First-principles data

clean ruthenium (0001) surface, reaction Hf(NMe2)4 → C8H23HfN4* + H* (by C-H scission; Hf(NMe2)4 = tetrakis(dimethylamido)hafnium) at a full inhibitor layer of pentanenitrile (bound by BuCN → C5H8N* + ½ H2; 2.5 per nm²), 1.57 nm² cell, gas at 10 Pa
functional: transition-state theory on rev-vdW-DF2//r²SCAN+rVV10
remark: not checked against measurements; with estimated vibrations
activation energy for reaction out of the adsorbed state from the Arrhenius equation at 250 °C: 0.40 eV
lg(k/s⁻¹) for the reaction starting from the adsorbed state, 250 °C: 4.7
log10 of the backward rate constant (s⁻¹) at 250 °C: 9.0
lg of the reactive collision probability at the surface at 250 °C: -8.9

amorphous HfO₂ with 6.7 OH/nm², tetrakis(dimethylamido)hafnium adsorbed on a full inhibitor layer of benzotriazole (bound by benzotriazole + OH* → C6H4N3* + H2O; 4.2 per nm²), less one molecule per cell,, 1.19 nm² cell
functional: r²SCAN+rVV10
remark: one patch of a glass that a learned potential made
shortest H···H distance between the molecule and an inhibitor: 2.13 angstrom
elevation of the precursor's Hf above the highest non-hydrogen atom of the undisturbed layer: 0.8 angstrom
net Bader charge of the adsorbed molecule: 0.00 e

clean TiN(100), MoCl5 adsorbed on a full inhibitor layer of phenylphosphonic acid (bound by PhPO3H2 → PC6H6O3* + ½ H2; 4.5 per nm²), less one molecule per cell,, 1.78 nm² cell
functional: transition-state theory on rev-vdW-DF2//r²SCAN+rVV10
remark: not checked against measurements; each molecule is taken to wait as the bound ion; the adsorbed precursor is ionized, so this holds only at about one per cell; with estimated vibrations
Arrhenius E_des for intact molecular desorption at 400 °C: 1.51 eV
log10 of the molecular desorption rate constant in s⁻¹ at 250 °C: 2.3
log10 of the molecular desorption rate constant in s⁻¹ at 400 °C: 5.5
log10 of the molecular desorption rate constant in s⁻¹ at 550 °C: 7.6

bare Mo(110), reaction Ru(acac)2(CO)2 → Ru(acac)(CO)2* + acac* (Ru(acac)2(CO)2 = bis(acetylacetonato)dicarbonylruthenium), 1.54 nm² cell
functional: RPBE//r²SCAN+rVV10
remark: r2SCAN+rVV10 missed its lab check on barriers; a higher saddle may lie on the way; a lower path may exist; a structure isn't fully relaxed; an unconfirmed saddle; the saddle may be that of another motion
transition-state energy relative to the separated reactants: -1.25 eV
largest local barrier along the path, from an on-path minimum: 0.60 eV

hydroxylated (0001) surface of wurtzite ZnO with 5.6 bridging OH groups per nm², reaction HfCl4 → HfCl3* + Cl* at a full inhibitor layer of aniline (bound by aniline + OH* → C6H6N* + H2O; 4.9 per nm²), less one molecule per cell,, 1.44 nm² cell, gas at 10 Pa
functional: transition-state theory on HSE06-D3(BJ)//r²SCAN+rVV10
remark: not checked against measurements; from a constrained structure, not a true saddle; the polar slab has an unscreened field; the top may be a constrained point on the way into the layer; with estimated vibrations
activation energy for reaction out of the adsorbed state from the Arrhenius equation at 250 °C: 1.01 eV
lg(k/s⁻¹) for the reaction starting from the adsorbed state, 250 °C: 1.9
lg of the reactive collision probability at the surface at 250 °C: -8.8

α-cristobalite SiO2(101) with 4.9 OCH3 per nm², reaction Mo(CO)6 → Mo(CO)5* + CO, 1.63 nm² cell
functional: r²SCAN+rVV10
remark: this method missed its lab check on barriers; a lower, reacted state exists
E_a from the adsorbed state: 1.33 eV

disordered RuO2 layer on Ru(0001), with 3.8 OH per nm² (a model of ruthenium's native oxide), reaction O-H* + Ta(NMe2)5 → O-Ta(NMe2)4* + HNMe2 (Ta(NMe2)5 = pentakis(dimethylamido)tantalum), 1.57 nm² cell, gas at 10 Pa
functional: transition-state theory on optB88-vdW//r²SCAN+rVV10
remark: r2SCAN+rVV10 missed its lab check on sticking probabilities; a structure isn't fully relaxed; its electronic state is in doubt; one patch of a glass that a learned potential made
log10 of net reaction events per site per second at 150 °C, disregarding competing reactions: 4.1
log10 of net reaction events per site per second at 250 °C, disregarding competing reactions: 4.1
log10 of net reaction events per site per second at 350 °C, disregarding competing reactions: 4.0
log10 of net reaction events per site per second at 450 °C, disregarding competing reactions: 4.0

amorphous InGaZnO₄ with 6.9 OH/nm², reaction Ru(tmm)(CO)3 → Ru(tmm)(CO)2* + CO (Ru(tmm)(CO)3 = tricarbonyl(trimethylenemethane)ruthenium) at a full inhibitor layer of aniline (bound by aniline + OH* → C6H6N* + H2O; 4.3 per nm²), less one molecule per cell,, 1.16 nm² cell, gas at 10 Pa
functional: transition-state theory on r²SCAN+rVV10
remark: not checked against measurements; a higher saddle may lie on the way; one patch of a glass that a learned potential made; the slab has a lower form; with estimated vibrations
log10 of net reaction events per site per second at 150 °C, disregarding competing reactions: -29.6
log10 of net reaction events per site per second at 250 °C, disregarding competing reactions: -24.1
log10 of net reaction events per site per second at 350 °C, disregarding competing reactions: -20.3